Computed values

hybrid DFT (HSE06) run on Al₄As₃Sb [P3m1, no. 156], neutral point defect As_{Sb} (site 2 of 2), 64-site supercell finished: computed max. energy gap near EF = 1.214 eV, computed energy gap between occupied and unoccupied states = 1.214 eV
DFT (r2SCAN) run on Cu₂GeSe₃(110) slab [Cmc2₁, no. 36], 11.7 Å thick layer finished: IP = 5.02 eV
PET-MAD-S 1.6+D3(BJ) (machine-learned potential) run on Sr6AsPSb2 [Pmm2] finished: isotropic shear modulus μ (Hill approximation) = 23.64 GPa, E_VRH = 58.43 GPa, largest normal-mode wavenumber at the simulation cell's Brillouin-zone center = 224.8 1/cm, energy of mixing ΔE_mix (reference states: Sr₃AsSb and Sr₃PSb, both in space group Pmmn) = 0.971 meV atom⁻¹, Poisson's ratio (Voigt–Reuss–Hill average) = 0.236, polycrystalline longitudinal elastic wave velocity vl = 4.016 km s⁻¹
hybrid DFT (HSE06) run on InGa6P7 [R3m], neutral In-on-P antisite (site 4 of 7), 42-atom cell, from the pure elements (remark: doubtful: it includes the strain energy of another functional's geometry) finished: formation energy E_f = 3.72 eV
hybrid DFT (HSE06) run on KZnP [P6₃/mmc, no. 194], point defect As_{P}, site fraction 1/8 finished: substitution energy E_sub = -0.11 eV
DFT-PBEsol run on CaHOAt [C2/m, no. 12] finished: unit cell dimension a = 12.22 angstrom, b-axis length = 4.146 angstrom, c-axis lattice parameter = 7.201 angstrom
hybrid DFT (HSE06) run on TaVO₅ [Pnma, no. 62], point defect Ir_{V}, site fraction 1/4 finished: computed max. energy gap near EF = 2.311 eV, computed energy gap between occupied and unoccupied states = 2.311 eV
EV93 run on RhGaSb [F4̄3m, no. 216] finished: average DOS within approximately ±0.2 eV of the Fermi level = 0.394 states/eV per atom, mean magnitude of the group velocity on the Fermi surface = 7.718 10⁵ m/s
DFT-PBEsol run on V₃Ga₂C [P4₁32, no. 213], point defect In_{Ga}, site fraction 1/8 finished: substitution energy E_sub = 1.40 eV
HSE06+D3 run on In₂Te₅ [C2/m, no. 12], nanosheet, 1-layer slab finished: electron affinity χ = 3.63 eV
hybrid DFT (HSE06) run on Na2CdSiSe2S2 [C2] finished: V/N = 23.0 Å³/atom
DFT-PBEsol run on tetragonal BaMoO₄, point defect Sn_{Mo}, site fraction 1/8 finished: substitution energy E_sub = 7.78 eV
HSE12s run on Ga7P3As2Sb2 [Cm] finished: computed energy gap between occupied and unoccupied states = 0.104 eV
DFT (r2SCAN) run on Ti₂AlC MAX phase [P6₃/mmc, no. 194], point defect Sb_{Al}, site fraction 1/8 finished: unit cell dimension a = 3.069 angstrom, c-axis lattice parameter = 13.67 angstrom, average distance from the dopant site to its 12 nearest neighbors = 2.982 angstrom, lattice volume change on a per-atom basis = 0.547 %
WC run on Mg₃La₂Zn₃(112̄0) slab [R3m, no. 160], 10.0 Å thick layer (remark: doubtful: it includes the strain energy of another functional's geometry) finished: surface energy γ = 1.16 J/m^2
hybrid DFT (HSE06) run on InMn₂GaO₆ [R3, no. 146], point defect Ge_{Ga}, site fraction 1/4 finished: computed max. energy gap near EF = 0.530 eV, computed energy gap between occupied and unoccupied states = 0.000 eV, total magnetization of the cell = 33 Bohr magnetons, maximum spin magnetic moment on a single atom = 4.505 Bohr magnetons